First-principles data

Formula & Space group & System & Functional & Remark & Result \\
\hline
zinc-blende silicon carbide & - & point defect Mg$_{\mathrm{Si}}$, polytype: 3C, defect charge: +1, total spin: 3/2, approx. defect point group: Td & DD-PBE0 on HSE06 geometries & - & integrated spin density summed over all C sites 2.74 electrons; integrated spin density summed over all Mg sites 0.15 electrons; integrated spin density summed over all Si sites 0.11 electrons \\
C & Fd-3m & Mg on C's site next to a vacancy of C, charge +1, spin 3/2, about C2h symmetry & r2SCAN on HSE06 geometries & a state with opposed spins is lower; the ground state is unsure & integrated spin density summed over all C sites 2.86 electrons; integrated spin density summed over all Mg sites 0.14 electrons \\